Ag1 Cl2 Li1 (P4/mmm) | PET-OMAD-S (machine-learned potential) | frequency of the lowest Γ-point optical mode (negative values denote imaginary frequencies): 43.61 cm^-1